First-principles data

Q: What does PBEsol (partly with r2SCAN force constants) + T-matrix and Boltzmann transport give for Ir substituting for Ga in zinc-blende gallium arsenide (charge state +1, 1 unpaired electron, free-carrier scattering neglected, defect concentration 1 × 10²⁰ cm⁻³) (remark: the same calculation in r2SCAN missed its lab check on dopants that give free carriers; the defect's scattering is probably a little low; leaves out scattering by the defect's spin or reorientation; rough, as its electronic state depends on the k-points)?
A: The mean phonon relaxation rate due to defect scattering at 0.5 THz is 0.65 ns⁻¹, the mean phonon relaxation rate due to defect scattering at 1 THz is 40 ns⁻¹, the mean phonon relaxation rate due to defect scattering at 1.5 THz is 110 ns⁻¹, the mean phonon relaxation rate due to defect scattering at 2 THz is 65 ns⁻¹, the mean phonon relaxation rate due to defect scattering at 3 THz is 53 ns⁻¹ and the mean phonon relaxation rate due to defect scattering at 4 THz is 52 ns⁻¹.

Q: What does ωB97M-V/SMD//B3LYP-D4 give for the aqueous cleavage of the Si-C bond of Si(OH)F2-CH2SiH3 (a cluster model of SiC or SiCO) by water (helped by NH3) (3 further explicit waters, etchant at 1 mol/L, associative path) (remark: this method missed its lab check; the change with temperature is unreliable)?
A: The overall free-energy barrier ΔG‡ (80 °C, largest climb from the reactants or any earlier minimum) is 141.7 kJ mol⁻¹ and the decadic logarithm of the Eyring–Polanyi rate per bond in s⁻¹ at 80 °C with etchant at 1 mol dm⁻³ is -8.1.